Simulation summary

When interstitial B atom in the vicinity of the a-SiO2/a-InGaZnO4 interface (amorphous SiO2 layer, 0.6 Å away from interface 2, bonded to 3 oxygen atom(s) when the charge is +3 and 3 when it is +1) is calculated with TASK (remark: one site in one model; shallow levels aren't counted; includes a wider rearrangement of the stack; the defect moves or rebonds away from this site), the equilibrium charge state over the entire bandgap of amorphous InGaZnO4 is 3 e.